DFT results

compound  space group  system  theory  remark  result
the first transition state in the aqueous cleavage of the Si-F bond of Si(OH)3-F by water  -  1 further explicit water, in pure water, associative path; at this point: Si-O forms  ωB97M-V/SMD//B3LYP-D4  -  Wiberg bond order between the central Si and the leaving F 0.56; net atomic charge of the silicon centre from intrinsic atomic orbitals 1.96 e; leaving-fluorine IAO charge -0.62 e; WBI of the forming Si–O bond 0.23
underdense amorphous InGaZnO₄ of density 4.75 g/cm³  -  O atom (bonded to 2 In and 1 Zn; 3.59 Å from the defect) at an O vacancy with one H 4.1 Å away (charge +1; as H on metal; the missing O was bonded to 2 Ga and 1 Zn; the metals nearest to the vacant site are Zn at 2.0 Å, Ga at 2.5 Å, Ga at 3.3 Å, In at 3.6 Å and In at 3.7 Å)  LAK on r2SCAN geometries  such values missed their lab check; a learned potential made the glass; includes a lasting rearrangement of the glass  electric quadrupole coupling constant C_Q of the O-17 nucleus 5.03 MHz
antipolar orthorhombic (Pbca) ZrO₂ doped with 12.5 cat.% Ce  -  Zr₂₈Ce₄O₆₄ SQS supercell, one configuration, matched to the polar phase's (111) plane at 0% biaxial strain, own lowest-energy orientation  DFT (PBEsol)  not checked against measurements  pseudocubic lattice parameter, shortest axis 5.093 angstrom; second-longest pseudocubic lattice parameter 5.130 angstrom; longest cell edge in the pseudocubic setting 5.281 angstrom
amorphous In-Zn mixed oxide with a molar In-to-Zn ratio of 1:2  -  Zn atom (bonded to 3 O; to 4 O without the defect; 2.41 Å from the defect) at an O vacancy (charge 0; the missing O was bonded to 1 In and 3 Zn; nearest metals Zn at 1.7 Å, In at 2.4 Å, Zn at 2.4 Å, Zn at 2.7 Å and Zn at 3.0 Å)  r2SCAN meta-GGA  not checked against measurements; a learned potential made the glass; with the core hole its sign may differ  initial-state Zn 1s core-level binding energy shift relative to the Zn average in the defect-free film 0.95 eV; initial-state Zn 1s core-level shift (CLS) from the same atom's binding energy in the pristine structure 0.85 eV
single interstitial Ti atom in a-AlN  -  charge state q = +3, lowest-energy site per supercell, averaged over supercells  r2SCAN meta-GGA  a learned potential made the glass; charge or spin leaves the guest in some cells  Bader charge of Ti 1.78 e; net spin moment 1 Bohr magnetons
α-cristobalite SiO2(101) with 4.9 single silanols per nm²  -  etch step (*O)SiF3 + HCl(g) + H2O(g) → *OH + H2O(g) + SiClF3(g) (HCl breaking the last Si-O back bond, with H2O as the proton's relay; once the site has reacted with 2 HF), 1.63 nm² cell  r2SCAN+rVV10  -  length of the new oxygen–hydrogen bond in the reaction product 0.98 angstrom
monoclinic gallia  -  defect pair of gallium-site zinc and a hydrogen interstitial defect, 4-coordinate Ga site, mean Ga–O bond length 1.84 Å, spin-only moments 1 μB (charge +1) and 0 μB (charge 0)  HISS  such values missed their lab check  full width at half maximum of the emission band at 0 K for electron capture at charge +1 0.61 eV
the aqueous cleavage of the Si-Si bond of Si(SiH3)F2-SiH3 (a cluster model of silicon) by OH⁻  -  2 further explicit waters, etchant at 1 mol/L, associative path  ωB97M-V/SMD//B3LYP-D4  this method missed its lab check  contribution of the gas-phase electronic energy to Δ‡G at T = 25 °C 43.4 kJ mol⁻¹; solvation part of ΔG_act (continuum model, T = 25 °C) 5.1 kJ mol⁻¹; zero-point vibrational energy (ZPVE) contribution to the Gibbs energy of activation at 25 °C -6.5 kJ mol⁻¹; ΔH‡_thermal (25 °C, excl. ZPE) 0.4 kJ mol⁻¹; −TΔS contribution to ΔG‡ at 25 °C -2.2 kJ mol⁻¹
AlN(0001), with NH2 on three in four of the top Al atoms and NH3 on the rest, after adsorbing 2.0 HF per nm²  -  removal of one surface atom as NH3(g), 1.00 nm² cell  rev-vdW-DF2//r2SCAN+rVV10  not checked against measurements; an upper bound; the polar slab has an unscreened field  energy required for removal at the least strongly held site found, any ligands being taken from the surface 0.35 eV
InAlP2  P-4m2  Cr on Al's site  HSE06 hybrid DFT  -  nearest-neighbor Cr-P distance (charge state -2) 2.45 angstrom; off-center distance of the Cr dopant, charge state -2 0.02 angstrom
rutile stannic oxide  P4₂/mnm  tin-site calcium, net charge +1, electron spin 3/2, roughly Cs local symmetry  HSE06 hybrid DFT  the ground state is unsure  net unpaired spin on all calcium atoms combined -0.01 electrons; net unpaired spin on all oxygen atoms combined 3.06 electrons; net unpaired spin on all tin atoms combined -0.05 electrons
SnSSe (Se-Sn-S from the bottom) on PtSe₂ bilayer in AbC BcA stacking  -  bottom-up stacking notation, uppercase anions, strained into a commensurate 1×1 cell  HSE06-D3(BJ) on r2SCAN+rVV10 geometries  not checked against measurements  electrostatic potential difference (vacuum above minus vacuum below) -274.3 mV